Q: What does r2SCAN give for ordered Mg<sub>0.6</sub>Hg<sub>0.4</sub>Se (R3m, rhombohedral)?
A: The volumetric mass density is 5.235 g cm⁻³, the mean nearest-neighbour distance is 2.598 Å, the lattice constant a is 4.284 Å, the lattice constant c is 52.03 Å and the average Mg-site bond length (4 nearest neighbors) is 2.588 Å.

Task: estimate the PBEsol result for Ta2Nb2C3 (R3m) (remark: without LO-TO splitting).
Answer: ω<sub>max</sub>(Γ) 697 1/cm

Q: What does EAM (force field) give for Ag (Fm-3m) (+0.8% uniaxial strain along [111])?
A: The energy difference ΔE with respect to the unstrained lattice is 0.485 meV per atom and the axial stress under uniaxial loading (tensile positive) is 1.132 GPa.

Task: estimate the HSE06 result for Li2PbGeTe2SSe (Cm).
Answer: E<sub>f</sub> -0.7 eV/atom

Task: estimate the HSE06 result for ordered Ga<sub>0.8</sub>Al<sub>0.2</sub>Sb<sub>0.6</sub>As<sub>0.4</sub> (Imm2, orthorhombic) (remark: doubtful: it includes the strain energy of another functional's geometry).
Answer: E<sub>f</sub> -0.3 eV/atom

Q: What does r2SCAN0 give for Sn<sub>6</sub>SeTe<sub>5</sub> (C2/m, monoclinic) (using the Pb<sub>6</sub>SeTe<sub>5</sub> cell parameters)?
A: The calculated E<sub>g</sub> (direct) is 0.950 eV.

Task: estimate the GFN1-xTB (tight binding) result for B<sub>4</sub>P<sub>3</sub>Sb (Amm2, orthorhombic) (+0.75% uniaxial strain parallel to [100]).
Answer: energy difference ΔE with respect to the unstrained lattice 0.654 meV per atom and axial stress under uniaxial loading (tensile positive) 2.124 GPa

Q: What does PET-OMAD-S (machine-learned potential) give for ordered CSi<sub>1.5</sub>Ge<sub>2.5</sub> (R3m, rhombohedral)?
A: The E<sub>f</sub> is 0.4 eV/atom.